Simulation summary

| compound | symmetry | method | result |
|---|---|---|---|
| GaHfAu2 | I4/mmm | r2SCAN meta-GGA | width of hyperbolic range 0.00 eV; mean interband ε2 from 800 to 2500 nm 35 |
| Al8RhCo2 | Immm | r2SCAN meta-GGA | volume 13.8 Å³ per atom |